formula & case & theory & remark & isotropic Hf-177 hyperfine coupling of the atom with the most spin (charge state +1) [MHz] \\
\hline
O-vacancy defect near the interface between HfSiO$_{4}$ and Si(001) & depth 2.7 Å in a-HfSiO$_{4}$ from interface 1, top Si(001) face/HfSiO$_{4}$, site bound to 1 Si and 2 Hf & hybrid DFT (HSE06) & one site in one model; this method missed its lab check & 302.5 \\